Computed values

Formula; Symmetry; Case; Theory; Result
tetragonal γ-AlLiO2(001) surface; -; 7.8 Å film; RPBE; electron affinity (EA) 2.27 eV
NiCoRu2; #47; Fe_Ru, 6.25% Fe; GGA-PBEsol; "a-axis length 2.561 Å; lattice parameter b 3.604 Å; c-axis length 5.114 Å; mean dopant-site bond length (CN = 12) 2.543 Å; per-atom volume change ΔV/V0 -0.611 %"